{"compound": "reduced-density amorphous InGaZnO4 (ρ = 4.75 g cm⁻³)", "system": "O atom (bonded to 2 In and 1 Ga; 2.66 Å from the defect) at interstitial H (charge -1; as a hydroxyl; nearest metals Ga at 2.4 Å, In at 2.5 Å, Zn at 2.7 Å, In at 2.9 Å and In at 3.0 Å)", "method": "r2SCAN meta-GGA", "remark": "such values missed their lab check; a learned potential made the glass; metals trap two of the electrons, and in HSE06 such forms are almost never as stable as charge +1", "nuclear quadrupole coupling constant C_Q of ¹⁷O [MHz]": 5.23, "EFG asymmetry parameter η": 0.88}